We ran DFT (r2SCAN) on zinc-blende MnSe (F-43m) and found that its Poisson's ratio (Hill average) is 0.384, its longitudinal speed of sound in a polycrystal is 4.203 km/s, its transverse speed of sound in a polycrystal is 1.827 km/s and its elastic Debye temperature is 207.5 K. Experimentally, MnSe (cubic, Fm-3m) has a Debye temperature of 360 K. When trigonal Mn9Si2Ge (P-3m1) is calculated with DFT (PBEsol), the Poisson's ratio (Hill average) is 0.350, the longitudinal speed of sound in a polycrystal is 6.602 km/s, the transverse speed of sound in a polycrystal is 3.168 km/s and the elastic Debye temperature is 473.5 K. We ran PET-MAD-S 1.6 (machine-learned potential) on cubic BeZn3S4 (P-43m) and found that its Poisson's ratio (Hill average) is 0.273, its longitudinal speed of sound in a polycrystal is 5.971 km/s, its transverse speed of sound in a polycrystal is 3.338 km/s and its elastic Debye temperature is 420.8 K. We ran DFT (PBEsol) on Au (Fm-3m) and found that its Poisson's ratio (Hill average) is 0.435, its longitudinal speed of sound in a polycrystal is 3.272 km/s, its transverse speed of sound in a polycrystal is 1.109 km/s and its elastic Debye temperature is 146.0 K. As measured, it has a Poisson's ratio of 0.44 (annealed), a longitudinal speed of sound of 3.24 km/s (approximate), a transverse speed of sound of 1200 m/s (293 K, hard drawn) and a Debye temperature of 165 K (low-temperature value). When cubic NaSrAs (F-43m) is calculated with DFT (PBEsol), the Poisson's ratio (Hill average) is 0.264, the longitudinal speed of sound in a polycrystal is 4.025 km/s, the transverse speed of sound in a polycrystal is 2.279 km/s and the elastic Debye temperature is 241.9 K. We ran DFT (PBEsol) on A15 V3Pd and found that its Poisson's ratio (Hill average) is 0.323, its longitudinal speed of sound in a polycrystal is 6.416 km/s, its transverse speed of sound in a polycrystal is 3.278 km/s and its elastic Debye temperature is 460.3 K. When cubic TaRhNi4 (F-43m) is calculated with hybrid DFT (HSE06), the Poisson's ratio (Hill average) is 0.309, the longitudinal speed of sound in a polycrystal is 5.793 km/s, the transverse speed of sound in a polycrystal is 3.045 km/s and the elastic Debye temperature is 444.7 K. When SrMgRh4 (F-43m) is calculated with DFT (LDA), the Poisson's ratio (Hill average) is 0.374. We ran hybrid DFT (HSE06) on cubic La3SmN4 (Pm-3m) and found that its Poisson's ratio (Hill average) is 0.223, its longitudinal speed of sound in a polycrystal is 5.441 km/s, its transverse speed of sound in a polycrystal is 3.248 km/s and its elastic Debye temperature is 408.8 K. When trigonal Mn9SiGe2 (P-3m1) is calculated with DFT (PBEsol), the Poisson's ratio (Hill average) is 0.352, the longitudinal speed of sound in a polycrystal is 6.321 km/s, the transverse speed of sound in a polycrystal is 3.020 km/s and the elastic Debye temperature is 449.1 K. We ran DFT (r2SCAN) on monoclinic Co2PdPtNi5 (Cm) and found that its Poisson's ratio (Hill average) is 0.317, its longitudinal speed of sound in a polycrystal is 5.429 km/s, its transverse speed of sound in a polycrystal is 2.811 km/s and its elastic Debye temperature is 412.1 K. When cubic Zr3InB (Pm-3m) is calculated with HISS, the Poisson's ratio (Hill average) is 0.195. We ran DFT (r2SCAN) on cubic CrCo3 (Pm-3m) (remark: doubtful) and found that its Poisson's ratio (Hill average) is 0.158, its longitudinal speed of sound in a polycrystal is 4.848 km/s, its transverse speed of sound in a polycrystal is 3.091 km/s and its elastic Debye temperature is 457.1 K. We ran DFT (LDA) on molybdenum (Mo) and found that its Poisson's ratio (Hill average) is 0.309, its longitudinal speed of sound in a polycrystal is 6.576 km/s, its transverse speed of sound in a polycrystal is 3.457 km/s and its elastic Debye temperature is 466.8 K. As measured, Mo (Im-3m) has a Poisson's ratio of 0.32 (isotropic), a longitudinal speed of sound of 6300 m/s (typical value), a transverse speed of sound of 3510 m/s and a Debye temperature of 450 K (low-temperature value). When cubic CaCu3Ge4O12 (Im-3) is calculated with hybrid DFT (HSE06), the Poisson's ratio (Hill average) is 0.251, the longitudinal speed of sound in a polycrystal is 8.217 km/s, the transverse speed of sound in a polycrystal is 4.736 km/s and the elastic Debye temperature is 742.6 K. We ran DFT (PBEsol) on A15 Nb3Te and found that its Poisson's ratio (Hill average) is 0.276, its longitudinal speed of sound in a polycrystal is 5.726 km/s, its transverse speed of sound in a polycrystal is 3.184 km/s and its elastic Debye temperature is 404.9 K.